Simulation summary

With HSE06 hybrid DFT, we obtain for V<sub>O</sub><sup>×</sup> (3-fold site) in PtAgBi<sub>2</sub>O<sub>6</sub> [R3, no. 146] (30-atom cell, from the pure elements) (remark: doubtful: it includes the strain energy of another functional's geometry) an energy of formation of 1.30 eV.
Calculations on a neutral C-on-S antisite in Y2CS [R-3m] (28-atom cell, from the pure elements) with DFT (PBEsol) yield an energy of formation of 6.22 eV.
With HSE06 hybrid DFT, we obtain for V<sub>Nb</sub><sup>×</sup> (site 1 of 3) in LiNb<sub>4</sub>O<sub>6</sub> [Pmmm, no. 47] (33-atom cell, from the pure elements) (remark: doubtful: it includes the strain energy of another functional's geometry) an energy of formation of 3.20 eV.
Calculations on Zr<sub>Ni</sub><sup>×</sup> in Zr<sub>3</sub>PtNi<sub>2</sub>Zn<sub>3</sub> [P31m, no. 157] (27-atom cell, from the pure elements) with DFT (PBEsol) yield an energy of formation of 2.71 eV.
Calculations on V<sub>Ag</sub><sup>×</sup> in Co<sub>4</sub>Ni<sub>3</sub>Ag [P2/m, no. 10] (32-atom cell, from the pure elements) with MACE-MPA-0 (machine-learned potential) yield an energy of formation of 0.04 eV.
Calculations on V<sub>Mo</sub><sup>×</sup> (6-fold site) in Mo<sub>9</sub>NiSi<sub>6</sub> [C2, no. 5] (32-atom cell, from the pure elements) with DFT-LDA (remark: doubtful: it includes the strain energy of another functional's geometry) yield an energy of formation of 1.04 eV.
With DFT (PBEsol), we obtain for V<sub>Ni</sub><sup>×</sup> in Ca<sub>3</sub>Ni<sub>2</sub>Zn<sub>2</sub>Sb<sub>4</sub> [P-3m1, no. 164] (33-atom cell, from the pure elements) an energy of formation of 0.33 eV.
Calculations on Ca<sub>Al</sub><sup>×</sup> (site 3 of 3) in Ca<sub>2</sub>PtPd<sub>3</sub>Al<sub>4</sub> [P-4m2, no. 115] (40-atom cell, from the pure elements) with PET-MAD-S 1.6 (machine-learned potential) yield an energy of formation of 1.56 eV.